Compound & Space group & System & Functional & Enthalpy difference with respect to the P4/mmm structure [meV/atom] \\
\hline
Mg2ZrTiO6 & P4/mmm & at 5 GPa, started as Cmmm & SevenNet-0 (machine-learned potential) & 0.000 \\